First-principles data

Formula, System, Functional, Remark, Result
Si–Si bond cleavage in the SiGeSn cluster model Si(SiH3)(SnH3)(OH)-SiH3 by OH⁻ in aqueous solution, "1 M etchant, 3 more waters treated explicitly, associative channel", LC-ωPBE-D3(BJ)/SMD//B3LYP-D4, "this method missed its lab check; in ωB97M-V/SMD it lies below a neighboring minimum, so is no barrier from that side", "Gibbs free energy ΔG at 25 °C of the second transition state, in which the Si–Si bond breaks, referenced to infinitely separated reactants 38.7 kJ mol⁻¹"
acidic B–O hydrolysis by H3O⁺(aq) in borosilicate glass modeled as the B(OH)2–OSi(OH)3 cluster, "1 M etchant, 3 more waters treated explicitly, associative channel", PBE0-D3(BJ)/SMD//B3LYP-D4, "this method missed its lab check; in ωB97M-V/SMD it lies below a neighboring minimum, so is no barrier from that side; probably too high, as the hydronium must stay beside the bond", "ΔG of TS2 vs. separated reactants (H transfer, 25 °C) 59.2 kJ mol⁻¹"